V3Rh2Pt in P4/mmm; PBEsol; lowest zone-center optical phonon frequency (negative if imaginary) 82.48 cm^-1
TaCo5Al4 in P4/mmm, at 3 GPa; r2SCAN; calculated bandgap energy 0.00 eV
ScWN3 in C2/m, at the lattice parameters of YWN3; MS-PBEl; calculated direct band gap 0.888 eV
ZnSiP2 (zinc silicon phosphide) in Pna2_1, ε_[100] = -1.5%, uniaxial; LDA; calculated direct band gap 1.183 eV [expt.: unstrained ZnSiP2 (I-42d): smallest direct gap = 2.96 eV (298 K)]
Cs2AgRhF6 in Fm-3m; r2SCAN; average electron effective mass 0.98 m_e
Nb2Mn2FeAl in Cmcm; r2SCAN; net magnetization 0.57 μB/atom
Pb4Cd2Se3Te3 in Cm, at 1.5 GPa; PBEsol; volume per atom 27.9 Å3/atom
CoPt2Ni5 in I4/mmm, +1.5% uniaxial strain along [001], other dimensions held; EAM (force field); elastic strain energy 1.555 meV per atom; uniaxial stress (tension positive) 2.857 GPa